compound  space group  system  method  E_f [eV per atom]
NiCoMoS₄  I-42d  -  r2SCAN+rVV10  -0.66
GaAlBN₃  Pmm2  -  r2SCAN meta-GGA  -0.97
CoTiW2S6  P3m1  -  r2SCAN+rVV10  -0.96
Mn₂Al₉  Amm2  -  r2SCAN meta-GGA  -0.14
Sc₃Ge₂  P6₃mc  -  r2SCAN meta-GGA  -0.89
La₂Y₂Te₇  P-4m2  no spin  r2SCAN+rVV10  -1.61
ZnAuF₃  P4₂/mmc  -  r2SCAN meta-GGA  -1.68
AlHfVO6  Cm  -  r2SCAN meta-GGA  -3.10